Calculated properties

At the optB88-vdW level, monoclinic ordered SrSn2Sb0.5As1.5 (Cm, #8) shows a ΔE_f of -0.55 eV atom⁻¹.
At the HSE06 level, orthorhombic CaAuLi (Imm2, #44) shows a V/N of 22.5 A^3/atom.
At the LDA level, tetragonal MoPt2 (I4/mmm, #139) shows a Fermi velocity averaged over the Fermi surface of 2.303 10⁵ m/s.
According to mBJ, AgCuCdSiS4 (I-4) (remark: doubtful) has a hole conductivity effective mass (directional harmonic mean) of 0.973 m0.
According to PBEsol, orthorhombic PtAl3 (Cmcm, #63) has a lowest zone-center optical phonon frequency (negative if imaginary) of 67.28 1/cm.
At the vdW-DF-cx level, trigonal ordered Ti1.5Hf0.5AlC (P3m1, #156) shows a ΔE_f of -0.74 eV atom⁻¹.
According to r2SCAN, rhombohedral AuAlTe2 (R-3m, #166) has a V/N of 29.7 A^3/atom.
At the HSE06 level, orthorhombic Sr2Ru2NiIrAs4 (C222, #21) (-3.6% biaxial strain in the (010) plane) shows a density of states N(E) averaged over approximately E_F ± 0.2 eV of 0.297 states/eV per atom, an E_strain of 32.07 meV per atom and a mean in-plane normal stress in the tension-positive convention of -7.788 GPa.